| compound | space group | theory | density of states within about 0.2 eV of the Fermi level [states/eV per atom] |
|---|---|---|---|
| RuO2 | P42/mnm | PBEsol | 0.590 |